[rSCAN] CrTiHfN3 (space group Imm2): magnetic moment = 0.37 μB per atom
[revPBE] As₃In₆NP₂ (space group P31m, no. 157) (remark: doubtful: it includes the strain energy of another functional's geometry): formation energy = -0.12 eV per atom
[PET-MAD-S 1.6 (machine-learned potential)] Cd₆Hg₂MgTe₁₀Zn (space group Pm, no. 6), (001) in-plane biaxial strain of -2%: energy relative to the unstrained cell = 6.011 meV/atom, mean in-plane stress, positive in tension = -1.435 GPa
[DFT-PBE] VTa5C6 (space group P-3m1): calculated band gap = 0.00 eV